| crystal | space group | method | remark | top zone-centre optical mode [cm-1] |
|---|---|---|---|---|
| Ru2Pt3Ag3 | Pmm2 | SevenNet-l3i5 (machine-learned potential) | without LO-TO splitting | 199 |